Formula, Symmetry, Method, Result
K2Zr6O13, "C2/m, #12", DFT (r2SCAN), n(K 3p) per atom summed over filled states 6.0; mean energy of the filled potassium 3p states measured from the valence band edge -11.37 eV; n(Zr 4d) per atom summed over filled states 1.8; mean energy of the filled zirconium 4d states measured from the valence band edge -2.57 eV; n(O 2p) per atom summed over filled states 4.9; mean energy of the filled oxygen 2p states measured from the valence band edge -1.65 eV
Ti2Rh5GaB2, "P4/mbm, #127", DFT (r2SCAN), n(Ti 3d) per atom summed over filled states 2.7; mean energy of the filled titanium 3d states measured from the Fermi level -2.64 eV; n(Rh 4d) per atom summed over filled states 8.2; mean energy of the filled rhodium 4d states measured from the Fermi level -3.75 eV; n(Ga 4s) per atom summed over filled states 1.1; mean energy of the filled gallium 4s states measured from the Fermi level -8.04 eV
Ba2Sr2Ga3, "C2/m, #12", DFT (r2SCAN), n(Ba 5p) per atom summed over filled states 6.0; mean energy of the filled barium 5p states measured from the Fermi level -14.04 eV; n(Ga 4s) per atom summed over filled states 1.6; mean energy of the filled gallium 4s states measured from the Fermi level -5.61 eV; n(Ga 4p) per atom summed over filled states 2.8; mean energy of the filled gallium 4p states measured from the Fermi level -1.07 eV
MgMn5Rh6, "Immm, #71", DFT (r2SCAN), n(Mn 3d) per atom summed over filled states 5.5; mean energy of the filled manganese 3d states measured from the Fermi level -2.78 eV; n(Rh 4d) per atom summed over filled states 8.5; mean energy of the filled rhodium 4d states measured from the Fermi level -2.51 eV
Cr2AsSe, P-6m2, DFT (r2SCAN), n(Cr 3d) per atom summed over filled states 4.9; mean energy of the filled chromium 3d states measured from the Fermi level -2.40 eV; n(As 4s) per atom summed over filled states 1.6; mean energy of the filled arsenic 4s states measured from the Fermi level -11.44 eV; n(As 4p) per atom summed over filled states 3.9; mean energy of the filled arsenic 4p states measured from the Fermi level -3.41 eV
PrAsO4, I41/a, DFT (r2SCAN), n(O 2p) per atom summed over filled states 4.9; mean energy of the filled oxygen 2p states measured from the valence band edge -2.04 eV
PbIn2ThBr8, P2/m, r2SCAN+rVV10, n(Th 6d) per atom summed over filled states 2.1; n(Th 5f) per atom summed over filled states 0.6; mean energy of the filled thorium 5f states measured from the valence band edge -2.35 eV; n(Br 4p) per atom summed over filled states 5.3; mean energy of the filled bromine 4p states measured from the valence band edge -2.64 eV
Ba3ZnW2O9, C2, r2SCAN+U, n(Ba 5p) per atom summed over filled states 5.9; mean energy of the filled barium 5p states measured from the valence band edge -12.51 eV; n(Zn 3d) per atom summed over filled states 9.9; mean energy of the filled zinc 3d states measured from the valence band edge -6.40 eV; n(W 5d) per atom summed over filled states 3.3; mean energy of the filled tungsten 5d states measured from the valence band edge -5.22 eV
CeOs2B2, Fddd, DFT (r2SCAN), n(B 2p) per atom summed over filled states 2.4; mean energy of the filled boron 2p states measured from the Fermi level -3.79 eV
TaNi2Te2S, "P21/m, #11", r2SCAN+rVV10, n(Te 5p) per atom summed over filled states 4.2; mean energy of the filled tellurium 5p states measured from the Fermi level -3.42 eV; n(S 3p) per atom summed over filled states 4.5; mean energy of the filled sulfur 3p states measured from the Fermi level -4.47 eV
LaPtIn5, P4/mmm, DFT (r2SCAN), n(In 5s) per atom summed over filled states 1.1; mean energy of the filled indium 5s states measured from the Fermi level -5.65 eV; n(In 5p) per atom summed over filled states 1.9; mean energy of the filled indium 5p states measured from the Fermi level -3.23 eV
Ba3Zn2(BO3)3F, "Pnma, #62", DFT (r2SCAN), n(Ba 5p) per atom summed over filled states 5.9; mean energy of the filled barium 5p states measured from the valence band edge -10.82 eV; n(Zn 3d) per atom summed over filled states 9.9; mean energy of the filled zinc 3d states measured from the valence band edge -4.46 eV; n(B 2p) per atom summed over filled states 1.1; mean energy of the filled boron 2p states measured from the valence band edge -4.40 eV
BaSr2As4, "Fdd2, #43", r2SCAN+rVV10, n(Ba 5p) per atom summed over filled states 6.0; mean energy of the filled barium 5p states measured from the valence band edge -13.02 eV; n(As 4s) per atom summed over filled states 1.7; mean energy of the filled arsenic 4s states measured from the valence band edge -9.93 eV; n(As 4p) per atom summed over filled states 4.2; mean energy of the filled arsenic 4p states measured from the valence band edge -1.96 eV
ErRuSi, "Pnma, #62", DFT (r2SCAN), n(Er 5d) per atom summed over filled states 2.1; mean energy of the filled erbium 5d states measured from the Fermi level -2.51 eV; n(Ru 4d) per atom summed over filled states 7.5; mean energy of the filled ruthenium 4d states measured from the Fermi level -2.29 eV; n(Si 3p) per atom summed over filled states 2.8; mean energy of the filled silicon 3p states measured from the Fermi level -3.26 eV
strontium pyroniobate, "C2/m, #12", DFT (r2SCAN), n(Nb 4d) per atom summed over filled states 2.6; mean energy of the filled niobium 4d states measured from the valence band edge -2.76 eV; n(O 2p) per atom summed over filled states 5.0; mean energy of the filled oxygen 2p states measured from the valence band edge -1.53 eV
C8H32Mg2N2O24, "P-1, #2", r2SCAN+rVV10, n(O 2p) per atom summed over filled states 5.0; mean energy of the filled oxygen 2p states measured from the valence band edge -3.45 eV
C18H32N8O6PtS4, "P-1, #2", r2SCAN+rVV10, n(N 2p) per atom summed over filled states 3.5; mean energy of the filled nitrogen 2p states measured from the valence band edge -5.65 eV; n(H 1s) per atom summed over filled states 0.6; mean energy of the filled hydrogen 1s states measured from the valence band edge -5.93 eV; n(Pt 5d) per atom summed over filled states 8.8; mean energy of the filled platinum 5d states measured from the valence band edge -2.23 eV
CaSnI4, "C2/m, #12", r2SCAN+rVV10, n(Sn 5s) per atom summed over filled states 2.0; mean energy of the filled tin 5s states measured from the valence band edge -5.44 eV; n(Sn 5p) per atom summed over filled states 1.7; n(I 5p) per atom summed over filled states 5.4; mean energy of the filled iodine 5p states measured from the valence band edge -2.16 eV
Y4InAl3, P4/mmm, DFT (r2SCAN), n(Y 4d) per atom summed over filled states 2.2; mean energy of the filled yttrium 4d states measured from the Fermi level -2.14 eV; n(In 5s) per atom summed over filled states 1.2; mean energy of the filled indium 5s states measured from the Fermi level -5.95 eV; n(In 5p) per atom summed over filled states 2.2; mean energy of the filled indium 5p states measured from the Fermi level -2.30 eV
Ho2RuB6, "Pbam, #55", DFT (r2SCAN), n(Ho 5d) per atom summed over filled states 2.0; mean energy of the filled holmium 5d states measured from the Fermi level -4.18 eV; n(Ru 4d) per atom summed over filled states 7.0; mean energy of the filled ruthenium 4d states measured from the Fermi level -3.42 eV; n(B 2p) per atom summed over filled states 2.5; mean energy of the filled boron 2p states measured from the Fermi level -4.44 eV
C12H20N6O8S2Zn, "C2/m, #12", r2SCAN+rVV10, n(Zn 3d) per atom summed over filled states 10; mean energy of the filled zinc 3d states measured from the valence band edge -4.33 eV; n(C 2p) per atom summed over filled states 2.6; mean energy of the filled carbon 2p states measured from the valence band edge -5.38 eV; n(O 2p) per atom summed over filled states 4.8; mean energy of the filled oxygen 2p states measured from the valence band edge -3.98 eV
C10H10Cl4I2N2O2U, "C2/m, #12", r2SCAN+rVV10, n(U 5f) per atom summed over filled states 2.7; mean energy of the filled uranium 5f states measured from the valence band edge -1.79 eV; n(C 2p) per atom summed over filled states 2.7; mean energy of the filled carbon 2p states measured from the valence band edge -5.03 eV; n(O 2p) per atom summed over filled states 4.4; mean energy of the filled oxygen 2p states measured from the valence band edge -2.68 eV
TlHgAlF6, "Imma, #74", DFT (r2SCAN), n(Tl 6s) per atom summed over filled states 1.9; mean energy of the filled thallium 6s states measured from the valence band edge -1.29 eV; n(Tl 6p) per atom summed over filled states 0.3; mean energy of the filled thallium 6p states measured from the valence band edge -2.75 eV; n(Hg 5d) per atom summed over filled states 9.9; mean energy of the filled mercury 5d states measured from the valence band edge -3.92 eV
Ba2RhPtIn4, Amm2, DFT (r2SCAN), n(Ba 5p) per atom summed over filled states 5.9; mean energy of the filled barium 5p states measured from the Fermi level -13.78 eV; n(Rh 4d) per atom summed over filled states 8.6; mean energy of the filled rhodium 4d states measured from the Fermi level -1.94 eV; n(Pt 5d) per atom summed over filled states 9.2; mean energy of the filled platinum 5d states measured from the Fermi level -3.13 eV
V6Ni16Si7, "Fm-3m, #225", DFT (r2SCAN), n(V 3d) per atom summed over filled states 3.9; mean energy of the filled vanadium 3d states measured from the Fermi level -1.66 eV; n(Ni 3d) per atom summed over filled states 8.9; mean energy of the filled nickel 3d states measured from the Fermi level -2.47 eV; n(Si 3p) per atom summed over filled states 3.2; mean energy of the filled silicon 3p states measured from the Fermi level -4.71 eV
Ni4Zn3Ga, Pmma, DFT (r2SCAN), n(Ga 4p) per atom summed over filled states 3.0; mean energy of the filled gallium 4p states measured from the Fermi level -4.36 eV
SrCa7Mn6Cr2O23, P1, r2SCAN+U, n(Mn 3d) per atom summed over filled states 4.8; mean energy of the filled manganese 3d states measured from the valence band edge -4.59 eV; n(Cr 3d) per atom summed over filled states 4.0; mean energy of the filled chromium 3d states measured from the valence band edge -3.31 eV; n(O 2p) per atom summed over filled states 5.1; mean energy of the filled oxygen 2p states measured from the valence band edge -3.23 eV
Gd2MnSbO7, "Imma, #74", r2SCAN+U, n(Gd 5d) per atom summed over filled states 1.1; mean energy of the filled gadolinium 5d states measured from the valence band edge -4.26 eV; n(Gd 4f) per atom summed over filled states 7.1; mean energy of the filled gadolinium 4f states measured from the valence band edge -3.98 eV; n(Mn 3d) per atom summed over filled states 4.9; mean energy of the filled manganese 3d states measured from the valence band edge -3.93 eV
Ag5Zn2In2, "P-1, #2", DFT (r2SCAN), n(Ag 4d) per atom summed over filled states 9.8; mean energy of the filled silver 4d states measured from the Fermi level -5.26 eV; n(Zn 3d) per atom summed over filled states 10; mean energy of the filled zinc 3d states measured from the Fermi level -7.82 eV; n(In 5s) per atom summed over filled states 1.3; mean energy of the filled indium 5s states measured from the Fermi level -6.03 eV
FrRuF6, "R-3m, #166", DFT (r2SCAN), n(Ru 4d) per atom summed over filled states 5.2; mean energy of the filled ruthenium 4d states measured from the valence band edge -4.08 eV; n(F 2p) per atom summed over filled states 5.5; mean energy of the filled fluorine 2p states measured from the valence band edge -2.77 eV
RbLiZrTe3, "P21/m, #11", r2SCAN+rVV10, n(Rb 4p) per atom summed over filled states 6.0; mean energy of the filled rubidium 4p states measured from the valence band edge -11.38 eV; n(Zr 4d) per atom summed over filled states 2.7; n(Te 5s) per atom summed over filled states 1.8; mean energy of the filled tellurium 5s states measured from the valence band edge -10.48 eV; n(Te 5p) per atom summed over filled states 4.8
Cu2MgSnTe4, "I-4, #82", r2SCAN+rVV10, n(Cu 3d) per atom summed over filled states 9.8; mean energy of the filled copper 3d states measured from the valence band edge -2.26 eV; n(Sn 5s) per atom summed over filled states 1.4; mean energy of the filled tin 5s states measured from the valence band edge -8.30 eV; n(Sn 5p) per atom summed over filled states 2.2; n(Te 5s) per atom summed over filled states 1.8